Computed values

At the hybrid DFT (HSE06) level, a defect pair of La on the Hf site and a H interstitial in polar orthorhombic HfO2 (No. 29) (defect charge -1, electron spin 1/2, point symmetry ~C1) (remark: this charge is never the stable one; the electron may be partly the host's own) shows a net spin on all the H atoms of 0.50 electrons, a net spin on all the Hf atoms of 0.06 electrons, a net spin on all the La atoms of 0.01 electrons and a net spin on all the O atoms of 0.43 electrons.